DFT results

formula; symmetry; case; theory; result
InGaAl3Sb5; Cm; (010) surface, 8.8 Å film; PBEsol; surface energy 0.57 J m⁻²
monoclinic As2InK2Na; C2/c; neutral potassium-on-indium antisite (KIn), 24-atom supercell, elemental reference states; PBEsol; ΔEf 2.19 eV
Ta4SnC2P; P-6m2; (11-20) surface, 8.1 Å film; r2SCAN; DOS near EF (about ±0.2 eV) 0.495 states/eV per atom
tetragonal BaPtZn3; I4mm; silver dopant on a zinc site (AgZn) (5-fold site), site fraction 1/15; r2SCAN; "a-axis length 4.474 Å; lattice parameter c 10.75 Å; mean dopant-site bond length (CN = 5) 2.758 Å; lattice volume change on a per-atom basis 0.902 %"
orthorhombic Al5Mn2Ru; Imm2; -; PBEsol; avg. distance from Ru to its 8 NNs 2.538 Å
monoclinic Mg3SSe2(010) surface; Cc; slab thickness = 12.4 Å; N12-SX; calculated lowest direct bandgap 4.100 eV
monoclinic IrNi2PdSi8Ta4; Cm; -; r2SCAN; atomic volume 14.5 A^3/atom
cubic CSc3Si; Pm-3m; -; r2SCAN; DOS near EF (about ±0.4 eV) 0.423 states/eV per atom